Task: estimate the transition-state theory on ωB97M-V//r²SCAN+rVV10 result for the ligand transfer F* + GeCl4 → Cl* + GeFCl3, which hands Cl to a top Zr atom (originally bonded to 5 F and 3 O) on F-covered monoclinic ZrO2(-111), 18.0 F atoms/nm² (1.33 nm² cell) (remark: r2SCAN+rVV10 missed its lab check on barriers; a higher saddle may lie on the way; the products lie above the transition state; the starting site has a lower form; the surface is metastable, as it has a lower form).
Answer: log10 of the rate per vacant site in s⁻¹ for barrier crossing from the gas phase, 1 Torr and 150 °C -3.5, log10 of the rate per vacant site in s⁻¹ for barrier crossing from the gas phase, 1 Torr and 250 °C -2.7, log10 of the rate per vacant site in s⁻¹ for barrier crossing from the gas phase, 1 Torr and 350 °C -2.2, log10 of the surface reaction rate constant in s⁻¹ at 150 °C, from the adsorbed state 2.0, log10 of the surface reaction rate constant in s⁻¹ at 250 °C, from the adsorbed state 3.8 and log10 of the surface reaction rate constant in s⁻¹ at 350 °C, from the adsorbed state 5.0

Task: estimate the DFT (r2SCAN) result for SnO2 (P42/mnm) with As on 6.25% of the Sn sites (1.7×10²¹ cm⁻³) (periodic array of neutral dopants, at the undoped r2SCAN lattice, no spin-orbit coupling) (remark: the same calculation in HSE06 missed its lab check).
Answer: calculated carrier-induced bandgap shift at matched electron density (undoped host, uniform neutralising background) -0.012 eV, upward shift of the absorption onset energy (pristine host, same electron density, uniform neutralising background) 1.813 eV, optical effective mass of the undoped host with the same number of electrons added in a jellium background 0.453 m0 and unscreened ω_p of the jellium-compensated pristine host at equal electron concentration 2.29 eV

Q: What does rev-vdW-DF2//r²SCAN+rVV10 give for the reaction N-H* + MoOF4 → N-MoF4(OH)* on amorphous Si3N4 surface with 4.3 NH2 nm⁻² and 4.3 NH nm⁻² (1.16 nm² cell) (remark: r2SCAN+rVV10 missed its lab check on barriers; a higher saddle may lie on the way; its edge-sharing tetrahedra may be unusually reactive; one patch of a glass that a learned potential made; the saddle may be that of another motion; the slab has a lower form)?
A: The transition-state energy referenced to the reactants at infinite separation is -0.10 eV.

Task: estimate the r²SCAN-D4/SMD//B3LYP-D4 result for the cleavage of the Hf–O bond of the hafnium silicate cluster model Hf(OH)3-OSi(OH)3 by HF2⁻ in water (3 further explicit waters, etchant at 1 mol/L, a path on which the metal first binds the new group) (remark: this method missed its lab check; rough, as its top isn't a saddle; the metal has fewer neighbors than in many solids, so may react far more easily than its film; the metal may hold too few waters; ωB97M-V's barriers on metals are below measured ones; forms with a further bridge, which can be much lower, were left out).
Answer: largest free energy barrier at 25 °C measured from the reactants or any preceding minimum 55.5 kJ mol⁻¹ and log10 of the Eyring rate constant per bond (s⁻¹) at 25 °C and 1 M etchant 3.1

Task: estimate the DFT (r2SCAN) result for an O atom (bonded to 2 In and 2 Zn; 3.84 Å from the defect) at an O vacancy holding one H (charge +1; as H on metal; the missing O was bonded to 1 In, 1 Ga and 2 Zn; nearest metals Ga at 1.9 Å, In at 2.3 Å, Zn at 2.6 Å, Zn at 3.1 Å and In at 3.6 Å) in amorphous InGaZnO4 (remark: not checked against measurements; a learned potential made the glass; includes a lasting rearrangement of the glass; without the cell's charged background, about 0.2 eV higher per unit of positive charge; with the core hole its sign may differ).
Answer: initial-state O 1s core-level binding energy shift relative to the O average in the defect-free film 0.11 eV and initial-state O 1s core-level binding energy shift relative to the same atom in the defect-free structure -0.10 eV

Task: estimate the ωB97M-V//ωB97X-D3(BJ) result for the gas-phase dissociation AlMe(NEtMe)⁻ → Al(NEtMe) + CH3⁻ (remark: not checked against measurements).
Answer: 0 K dissociation energy 2.57 eV

Task: estimate the DFT (r2SCAN) result for migration of the S_N–V_N pair in 2H-aluminium nitride (path: the lowest for long-range travel within one plane, charge +2) (remark: the pair may not be bound; a rival form or path lies close; a doubtful electronic state; not checked against measurements).
Answer: migration volume (positive if pressure raises the barrier) 2.5 Å³, ∂E_m/∂ε_biax in the (001) plane, tensile strain positive -47 meV/%, lowest (signed) strain coefficient of the migration energy among orientations, under uniaxial tension along [100] -78 meV/% and largest (most positive) strain coefficient of the migration energy among orientations, under uniaxial tension along [100] 97 meV/%

Q: What does r²SCAN+rVV10 give for the reaction MoO2Br* + H2 → MoHO2* + HBr on methylated amorphous SiO2 (a model of SiOCH), with 2.8 Si-CH3 and 1.4 OH per nm², carrying the product of O-H* + MoO2Br2 → O-MoO2Br* + HBr (1.45 nm² cell) (remark: one patch of a glass that a learned potential made; the slab may have a lower form)?
A: The Bader charge of the reacting Mo atom at the transition state is 2.51 e and the Bader charge of the reacting Br atom at the transition state is -0.29 e.

Task: estimate the PBE0-D3(BJ) result for gaseous MoO(NH2)4.
Answer: dipole moment μ 1.80 D, highest occupied molecular orbital (HOMO) energy -6.72 eV, calculated HOMO/LUMO gap, ΔE_H-L 4.36 eV, vibrational zero-point energy 279.2 kJ mol⁻¹, absolute entropy at 298 K (standard state) 388 J/(mol K) and harmonic wavenumber of the strongest infrared band 680 cm⁻¹

Q: What does scalar-relativistic r²SCAN give for a pair of neutral Cl and Kr atoms in vacuum (lowest electronic state found, positive if the Kr end is positive)?
A: The dipole moment at R = 1.1 Å is 0.12 D, the dipole moment at R = 1.2 Å is 0.31 D, the dipole moment at R = 1.3 Å is 0.49 D, the dipole moment at R = 1.4 Å is 0.67 D, the dipole moment at R = 1.5 Å is -1.18 D and the dipole moment at R = 1.6 Å is -0.24 D.

Q: What does DFT (r2SCAN) give for an extra Cu atom in organosilicate glass (SiCOH) with one methyl group to three Si (charge 0, mean over cells' lowest sites) (remark: this method missed its lab check; the glass is a bond-switching model)?
A: The minimum interatomic distance to Cu is 1.90 Å.

Q: What does LAK on r²SCAN geometries give for an O atom (neighbours Ga at 1.82 Å (which has 4 O), Ga at 1.89 Å (3 O), Ga at 1.93 Å (5 O); 2.98 Å from the defect) at an O vacancy holding one H (charge 0; as H on metal; the missing O was bonded to 2 Ga and 2 Zn; nearest metals Ga at 1.6 Å, Ga at 1.7 Å, Zn at 2.1 Å, Zn at 2.4 Å and Zn at 2.9 Å) in amorphous Ga-Zn-O with Ga:Zn = 1:1 (remark: not checked against measurements; a learned potential made the glass; this form is never the stable one in HSE06)?
A: The ¹⁷O isotropic hyperfine coupling constant is -31.9 MHz, the principal ¹⁷O hyperfine coupling constant of smallest magnitude is -23.9 MHz, the ¹⁷O hyperfine coupling A_yy (intermediate-magnitude principal value) is -24.3 MHz and the principal ¹⁷O hyperfine coupling constant of largest magnitude is -47.6 MHz.

Q: What does DFT (r2SCAN) give for Ti self-diffusion in bulk hcp Ti (remark: this method missed its lab check)?
A: The SIA formation energy of Ti is 2.49 eV.

Task: estimate the DFT (r2SCAN) result for a complex of an O interstitial and an O interstitial in monoclinic gallia (charge +2, on the O site with 3 Ga at 1.84 to 1.94 Å, atom: O with 2 O at 1.42 to 1.44 Å and 1 Ga at 2.15 Å, part of the defect).
Answer: ground-state q_Bader(O) -0.17 e

Task: estimate the hybrid DFT (HSE06) result for ZrO2:(Ta,N) in the polar Pca2₁ phase, 12.5% cation-site Ta and 6.25% anion-site N (stress-free, one quasi-random Zr28Ta4O60N4 cell, single domain, axis 1 the long one and 3 along the polarization as counted from fluorite) (remark: not checked against measurements).
Answer: elastic constant C44 90 GPa, elastic constant C55 84 GPa and elastic constant C66 122 GPa

Q: What does DFT (PBEsol) give for Ge (germanium) (space group No. 227) (under a constant hydrostatic pressure of 4 GPa, in tension along [100], other stresses relaxed, stress and strain counted from the hydrostatic state)?
A: The true stress at 1% tensile strain is 0.99 GPa, the true stress at 2.5% tensile strain is 2.54 GPa, the true stress at 5% tensile strain is 5.12 GPa, the true stress at 7.5% tensile strain is 7.62 GPa, the true stress at 10% tensile strain is 10.1 GPa and the true stress at 12.5% tensile strain is 12.3 GPa.